First-principles data

According to r²SCAN, Ta5MnRu6 (space group Immm) has a mean Bader basin volume (Ta) of 13.3 Å³, a mean Bader basin volume (Mn) of 11.1 Å³ and a mean Bader basin volume (Ru) of 18.0 Å³.

According to r²SCAN, Ge2MnY2 (space group C2/m) has a mean Bader basin volume (Y) of 17.1 Å³, a mean Bader basin volume (Mn) of 17.0 Å³ and a mean Bader basin volume (Ge) of 27.1 Å³.

According to r²SCAN, As4Ta5 (space group I4/m) has a mean Bader basin volume (Ta) of 15.2 Å³ and a mean Bader basin volume (As) of 22.6 Å³.

According to r2SCAN+U, BiCrF5 (space group C2/c) has a mean Bader basin volume (Bi) of 17.4 Å³, a mean Bader basin volume (Cr) of 11.3 Å³ and a mean Bader basin volume (F) of 16.6 Å³.

According to r2SCAN+rVV10, C16H19BrN2O2 (space group P21) has a mean Bader basin volume (C) of 8.9 Å³, a mean Bader basin volume (H) of 6.5 Å³, a mean Bader basin volume (O) of 18.0 Å³, a mean Bader basin volume (N) of 9.9 Å³ and a mean Bader basin volume (Br) of 35.9 Å³.

According to r2SCAN+rVV10, ClCsHI (space group Pm) has a mean Bader basin volume (Cs) of 39.6 Å³, a mean Bader basin volume (H) of 3.9 Å³, a mean Bader basin volume (I) of 57.2 Å³ and a mean Bader basin volume (Cl) of 35.5 Å³.

At the r2SCAN+rVV10 level, Ag3Ba2Bi4In (space group P-4m2) shows a mean Bader basin volume (Ba) of 30.1 Å³, a mean Bader basin volume (Ag) of 24.6 Å³, a mean Bader basin volume (In) of 27.1 Å³ and a mean Bader basin volume (Bi) of 35.1 Å³.

According to r2SCAN+rVV10, AgCaSb2 (space group P4/nmm) has a mean Bader basin volume (Ca) of 14.3 Å³, a mean Bader basin volume (Ag) of 20.9 Å³ and a mean Bader basin volume (Sb) of 32.6 Å³.

At the r²SCAN level, Ni15Si4V (space group P4/mmm) shows a mean Bader basin volume (V) of 8.9 Å³, a mean Bader basin volume (Ni) of 10.5 Å³ and a mean Bader basin volume (Si) of 10.8 Å³.

At the r²SCAN level, elpasolite Cs2F6GaK shows a mean Bader basin volume (Cs) of 33.2 Å³, a mean Bader basin volume (K) of 18.0 Å³, a mean Bader basin volume (Ga) of 6.5 Å³ and a mean Bader basin volume (F) of 15.0 Å³.

At the r²SCAN level, Ba3Lu4O9 (space group R32) shows a mean Bader basin volume (Ba) of 24.9 Å³, a mean Bader basin volume (Lu) of 12.1 Å³ and a mean Bader basin volume (O) of 15.1 Å³.

According to r²SCAN, BaNi5Si2 (space group Immm) has a mean Bader basin volume (Ba) of 22.9 Å³, a mean Bader basin volume (Ni) of 14.3 Å³ and a mean Bader basin volume (Si) of 12.7 Å³.

At the r2SCAN+rVV10 level, C11H23FeN2SSi2 (space group P-1) shows a mean Bader basin volume (N) of 15.9 Å³, a mean Bader basin volume (H) of 6.8 Å³, a mean Bader basin volume (Fe) of 11.3 Å³, a mean Bader basin volume (Si) of 4.2 Å³, a mean Bader basin volume (C) of 12.6 Å³ and a mean Bader basin volume (S) of 32.3 Å³.

According to r²SCAN, Ca5FP3 (space group P63/mcm) has a mean Bader basin volume (Ca) of 13.8 Å³, a mean Bader basin volume (P) of 35.8 Å³ and a mean Bader basin volume (F) of 14.9 Å³.

According to r²SCAN, Au2Rb5Te (space group I4/mcm) has a mean Bader basin volume (Rb) of 34.6 Å³, a mean Bader basin volume (Au) of 48.2 Å³ and a mean Bader basin volume (Te) of 71.8 Å³.

At the r²SCAN level, Ti6FeCo (space group I4/mmm) shows a mean Bader basin volume (Ti) of 14.2 Å³, a mean Bader basin volume (Fe) of 18.2 Å³ and a mean Bader basin volume (Co) of 18.1 Å³.

At the r2SCAN+rVV10 level, Nb3TeCl7 (space group P-3m1) shows a mean Bader basin volume (Nb) of 13.5 Å³, a mean Bader basin volume (Te) of 36.2 Å³ and a mean Bader basin volume (Cl) of 25.9 Å³.

According to r2SCAN+rVV10, Br4PbRa (space group P4/mmm) has a mean Bader basin volume (Ra) of 31.1 Å³, a mean Bader basin volume (Pb) of 25.8 Å³ and a mean Bader basin volume (Br) of 38.0 Å³.

According to r²SCAN, Ba2GaSn3 (space group Cm) has a mean Bader basin volume (Ba) of 30.4 Å³, a mean Bader basin volume (Ga) of 28.8 Å³ and a mean Bader basin volume (Sn) of 38.1 Å³.

According to r2SCAN+rVV10, PuSe6Tl3U2 (space group C2/m) has a mean Bader basin volume (Tl) of 31.2 Å³, a mean Bader basin volume (U) of 22.4 Å³, a mean Bader basin volume (Pu) of 22.2 Å³ and a mean Bader basin volume (Se) of 33.1 Å³.

At the r²SCAN level, γ-O2Te shows a mean Bader basin volume (Te) of 17.7 Å³ and a mean Bader basin volume (O) of 14.9 Å³.

At the r²SCAN level, FeNb2Se4 (space group C2/m) shows a mean Bader basin volume (Fe) of 11.7 Å³, a mean Bader basin volume (Nb) of 14.2 Å³ and a mean Bader basin volume (Se) of 24.5 Å³.

At the r²SCAN level, Ca2P3Pt7Zr (space group I-4m2) shows a mean Bader basin volume (Ca) of 12.4 Å³, a mean Bader basin volume (Zr) of 11.6 Å³, a mean Bader basin volume (Pt) of 20.2 Å³ and a mean Bader basin volume (P) of 15.5 Å³.

At the r²SCAN level, Y2AuZn3 (space group Fmmm) shows a mean Bader basin volume (Y) of 16.0 Å³, a mean Bader basin volume (Au) of 28.7 Å³ and a mean Bader basin volume (Zn) of 20.3 Å³.

At the r²SCAN level, NbPt6Sn (space group P4/mmm) shows a mean Bader basin volume (Nb) of 11.5 Å³, a mean Bader basin volume (Pt) of 17.1 Å³ and a mean Bader basin volume (Sn) of 14.3 Å³.

At the r2SCAN+rVV10 level, At2BrZr (space group Cmcm) shows a mean Bader basin volume (Zr) of 15.5 Å³, a mean Bader basin volume (At) of 49.2 Å³ and a mean Bader basin volume (Br) of 36.8 Å³.

According to r²SCAN, Hf2Pd3 (space group C2/m) has a mean Bader basin volume (Hf) of 13.9 Å³ and a mean Bader basin volume (Pd) of 19.8 Å³.

According to r2SCAN+rVV10, C2H2CuN3 (space group P-1) has a mean Bader basin volume (Cu) of 15.2 Å³, a mean Bader basin volume (C) of 7.8 Å³, a mean Bader basin volume (N) of 12.0 Å³ and a mean Bader basin volume (H) of 6.6 Å³.

According to r²SCAN, Ni4Pt4Cu5 (space group I4/m) has a mean Bader basin volume (Ni) of 10.6 Å³, a mean Bader basin volume (Pt) of 16.9 Å³ and a mean Bader basin volume (Cu) of 10.4 Å³.

According to r²SCAN, Ir2ZnZr (space group P4/mmm) has a mean Bader basin volume (Zr) of 11.4 Å³, a mean Bader basin volume (Ir) of 19.7 Å³ and a mean Bader basin volume (Zn) of 11.2 Å³.

At the r²SCAN level, Al2GaSc5 (space group I4/mcm) shows a mean Bader basin volume (Sc) of 14.1 Å³, a mean Bader basin volume (Ga) of 34.6 Å³ and a mean Bader basin volume (Al) of 30.8 Å³.

According to r²SCAN, Y6AgSi2S14 (space group P1) has a mean Bader basin volume (Ag) of 16.0 Å³, a mean Bader basin volume (Y) of 14.5 Å³, a mean Bader basin volume (Si) of 5.3 Å³ and a mean Bader basin volume (S) of 26.2 Å³.